Computed values

Crystal & Case & Functional & Remark & Ta–H bond length [Å] & Ta-Ta bond length (min) [Å] & d$_{max}$(Ta–Ta) [Å] & Substrate–adsorbate bond distance d(Ta–C) [Å] & Substrate–adsorbate bond distance d(Ta–Al) [Å] \\
\hline
pristine tantalum (110) substrate & surface Ta atom (bonded to H and 10 Ta, and to C and Al of the adsorbate; 0.1 Å above the adsorbate-free surface's top heavy atom) beside reacted AlMe3 (split into C2H5Al (on Ta), H (on Ta) and CH3 (on Ta)), surface coverage 0.81 nm⁻² & r²SCAN+rVV10 & other products may be lower & 2.04 & 2.84 & 3.35 & 2.49 & 2.86 \\